{"compound": "dissociative electron ionisation of isolated RuCl(NH2) (products: RuCl, NH2⁺, 2 e⁻)", "method": "B2GP-PLYP-D3(BJ)//ωB97X-D3(BJ)", "remark": "not checked against measurements", "Eth (thermochemical, 0 K) [eV]": 14.13}
{"compound": "gas-phase dissociative ionization e⁻ + Hf(OtBu)3 → Hf(OtBu)2⁺ + OtBu + 2 e⁻", "method": "r²SCAN-D4//ωB97X-D3(BJ)", "remark": "not checked against measurements", "Eth (thermochemical, 0 K) [eV]": 10.77}
{"compound": "gas-phase dissociative attachment (e + WF2(OH) → OH⁻ + WF2)", "method": "B2GP-PLYP-D3(BJ)//ωB97X-D3(BJ)", "remark": "not checked against measurements; a ground state's spin is unsure", "Eth (thermochemical, 0 K) [eV]": 2.58}
{"compound": "gas-phase dissociative ionization e⁻ + MoCl5(SMe2) → MoCl4(SMe2) + Cl⁺ + 2 e⁻", "method": "r²SCAN-D4//ωB97X-D3(BJ)", "remark": "not checked against measurements", "Eth (thermochemical, 0 K) [eV]": 15.03}
{"compound": "gas-phase DEA pathway of CuCl(PF3) with CuCl⁻ as the ionic fragment and PF3 as the neutral fragment", "method": "r²SCAN-D4//ωB97X-D3(BJ)", "remark": "not checked against measurements", "Eth (thermochemical, 0 K) [eV]": 0.42}
{"compound": "reaction CHFBr(g) + e⁻ → CFBr⁺(g) + H⁻(g) + e⁻", "method": "CCSD(T)//ωB97X-D3(BJ)", "remark": "not checked against measurements", "Eth (thermochemical, 0 K) [eV]": 12.35}
{"compound": "reaction SbOBr3(g) + e⁻ → SbBr3(g) + O⁻(g)", "method": "ωB97M-V//ωB97X-D3(BJ)", "remark": "not checked against measurements", "Eth (thermochemical, 0 K) [eV]": 0.80}
{"compound": "reaction AsCl2(NCO)(g) + e⁻ → AsCl(NCO)(g) + Cl⁻(g)", "method": "B2GP-PLYP-D3(BJ)//ωB97X-D3(BJ)", "remark": "not checked against measurements", "Eth (thermochemical, 0 K) [eV]": -0.37}
{"compound": "appearance of F⁺ from gaseous ReF5 under electron impact (co-products: ReF4 + 2 e⁻)", "method": "CCSD(T)//ωB97X-D3(BJ)", "remark": "not checked against measurements", "Eth (thermochemical, 0 K) [eV]": 21.30}
{"compound": "gas-phase dissociative ionization e⁻ + Si(NEt2)(OMe)3 → Si(NEt2)(OMe)2⁺ + OCH3 + 2 e⁻", "method": "r²SCAN-D4//ωB97X-D3(BJ)", "remark": "not checked against measurements", "Eth (thermochemical, 0 K) [eV]": 10.52}
{"compound": "gas-phase dissociative electron attachment e⁻ + GaMe2(PH3) → GaMe2⁻ + PH3", "method": "CCSD(T)//ωB97X-D3(BJ)", "remark": "not checked against measurements", "Eth (thermochemical, 0 K) [eV]": -0.77}
{"compound": "dissociative electron ionisation of isolated Cr(CO)6 (products: Cr(CO)5, CO⁺, 2 e⁻)", "method": "r²SCAN-D4//ωB97X-D3(BJ)", "Eth (thermochemical, 0 K) [eV]": 15.77}
{"compound": "reaction CHBrI(g) + e⁻ → CHBr(g) + I⁻(g)", "method": "PBE0-D3(BJ)//ωB97X-D3(BJ)", "remark": "not checked against measurements; a ground state's spin is unsure", "Eth (thermochemical, 0 K) [eV]": -0.28}
{"compound": "gas-phase DEA reaction CF3CH=CF2 + e⁻ → CF2CHCF2 + F⁻", "system": "parent molecule: 1,1,3,3,3-pentafluoropropene", "method": "PBE0-D3(BJ)//ωB97X-D3(BJ)", "remark": "not checked against measurements", "Eth (thermochemical, 0 K) [eV]": 1.57}
{"compound": "gas-phase ion-pair formation e⁻ + SeH(iPr) → Se(iPr)⁺ + H⁻ + e⁻", "method": "ωB97M-V//ωB97X-D3(BJ)", "remark": "not checked against measurements", "Eth (thermochemical, 0 K) [eV]": 10.95}
{"compound": "gas-phase dissociative ionization e⁻ + Sn(O)Me → SnMe⁺ + O + 2 e⁻", "method": "ωB97M-V//ωB97X-D3(BJ)", "remark": "not checked against measurements", "Eth (thermochemical, 0 K) [eV]": 10.33}
{"compound": "appearance of Cl⁺ from gaseous TaFCl4 under electron impact (co-products: TaFCl3 + 2 e⁻)", "method": "r²SCAN-D4//ωB97X-D3(BJ)", "remark": "not checked against measurements", "Eth (thermochemical, 0 K) [eV]": 17.01}
{"compound": "gas-phase dissociative ionization e⁻ + HfBr(NMe2)2 → Hf(NMe2)2⁺ + Br + 2 e⁻", "method": "r²SCAN-D4//ωB97X-D3(BJ)", "remark": "not checked against measurements", "Eth (thermochemical, 0 K) [eV]": 10.39}
{"compound": "gas-phase dissociative electron attachment e⁻ + SnCl2(NEt2) → SnCl(NEt2) + Cl⁻", "method": "r²SCAN-D4//ωB97X-D3(BJ)", "remark": "not checked against measurements", "Eth (thermochemical, 0 K) [eV]": -1.10}
{"compound": "gas-phase dissociative ionization e⁻ + SiCl2(NMe3) → SiCl2 + NMe3⁺ + 2 e⁻", "method": "CCSD(T)//ωB97X-D3(BJ)", "remark": "not checked against measurements", "Eth (thermochemical, 0 K) [eV]": 9.03}
{"compound": "gas-phase dissociative ionization e⁻ + TaCl5(NMe3) → TaCl4(NMe3)⁺ + Cl + 2 e⁻", "method": "B2GP-PLYP-D3(BJ)//ωB97X-D3(BJ)", "remark": "not checked against measurements", "Eth (thermochemical, 0 K) [eV]": 10.00}
{"compound": "the gas-phase dissociative ionization e⁻ + ZnMe(OCH2CF3) → ZnMe + OCH2CF3⁺ (rearranged) + 2 e⁻", "method": "B2GP-PLYP-D3(BJ)//ωB97X-D3(BJ)", "remark": "not checked against measurements", "Eth (thermochemical, 0 K) [eV]": 11.83}
{"compound": "gas-phase ion-pair formation e⁻ + SiCp → Si⁺ + Cp⁻ + e⁻", "method": "ωB97M-V//ωB97X-D3(BJ)", "remark": "not checked against measurements", "Eth (thermochemical, 0 K) [eV]": 9.19}
{"compound": "gas-phase DI channel e⁻ + AlH2(NCO) → 2e⁻ + AlH(NCO)⁺ + H", "method": "CCSD(T)//ωB97X-D3(BJ)", "remark": "not checked against measurements", "Eth (thermochemical, 0 K) [eV]": 10.89}